Simulation summary

Task: estimate the HSE06 on r2SCAN geometries result for an O atom (bonded to 1 In, 2 Ga and 1 Zn; 3.17 Å from the defect) at an O vacancy holding one H (charge -1; as H on metal; the missing O was bonded to 1 In, 1 Ga and 2 Zn; nearest metals Ga at 1.7 Å, Zn at 2.0 Å, Zn at 2.4 Å, In at 3.1 Å and Ga at 3.2 Å) in a-InGaZnO4 (remark: such values missed their lab check; a learned potential made the glass; it may ionize in a larger cell; metals trap two of the electrons, and in HSE06 such forms are almost never as stable as charge +1).
Answer: nuclear quadrupole coupling constant C_Q of ¹⁷O -2.38 MHz